Ti2RhCu3 (Fddd)
functional: DFT (r2SCAN)
electrons per atom (filled shells, Ti 3d): 2.9
band centre from the Fermi level (filled shells, Ti 3d): -2.17 eV
electrons per atom (filled shells, Rh 4d): 8.4
band centre from the Fermi level (filled shells, Rh 4d): -3.12 eV
electrons per atom (filled shells, Cu 3d): 9.7
band centre from the Fermi level (filled shells, Cu 3d): -3.60 eV

BiNaK2Cl6 (P21/c)
functional: r2SCAN+rVV10
electrons per atom (filled shells, K 3p): 6.0
band centre from the valence band top (filled shells, K 3p): -11.43 eV
electrons per atom (filled shells, Bi 6s): 2.0
band centre from the valence band top (filled shells, Bi 6s): -8.54 eV
electrons per atom (filled shells, Bi 6p): 1.8
electrons per atom (filled shells, Cl 3p): 5.6

PbGa2Se2S2 (Cccm)
functional: r2SCAN+rVV10
electrons per atom (filled shells, Pb 6s): 2.0
band centre from the valence band top (filled shells, Pb 6s): -6.76 eV
electrons per atom (filled shells, Pb 6p): 1.4
electrons per atom (filled shells, Ga 4s): 1.0
band centre from the valence band top (filled shells, Ga 4s): -6.81 eV
electrons per atom (filled shells, Ga 4p): 1.7

C12H12F8I2N2 (P21/c)
functional: r2SCAN+rVV10
electrons per atom (filled shells, I 5p): 4.8
band centre from the valence band top (filled shells, I 5p): -0.73 eV
electrons per atom (filled shells, F 2p): 5.2
band centre from the valence band top (filled shells, F 2p): -5.94 eV

CsInUBr6 (P-31c)
functional: r2SCAN+U
electrons per atom (filled shells, U 5f): 2.8
band centre from the valence band top (filled shells, U 5f): -1.04 eV
electrons per atom (filled shells, Br 4p): 5.3
band centre from the valence band top (filled shells, Br 4p): -2.19 eV

Y3HfSb5 (P63/mcm)
functional: r2SCAN+rVV10
electrons per atom (filled shells, Y 4d): 2.1
electrons per atom (filled shells, Hf 5d): 3.2
band centre from the Fermi level (filled shells, Hf 5d): -2.58 eV
electrons per atom (filled shells, Sb 5s): 1.6
band centre from the Fermi level (filled shells, Sb 5s): -9.52 eV
electrons per atom (filled shells, Sb 5p): 3.6

Sn2PtZr6 (P-62m)
functional: DFT (r2SCAN)
electrons per atom (filled shells, Sn 5p): 3.0
band centre from the Fermi level (filled shells, Sn 5p): -2.59 eV

ThCs4O4 (C2/m)
functional: r2SCAN+rVV10
electrons per atom (filled shells, Cs 5p): 5.9
band centre from the valence band top (filled shells, Cs 5p): -8.32 eV
electrons per atom (filled shells, Th 6d): 1.5
band centre from the valence band top (filled shells, Th 6d): -1.74 eV
electrons per atom (filled shells, Th 5f): 0.7
band centre from the valence band top (filled shells, Th 5f): -0.82 eV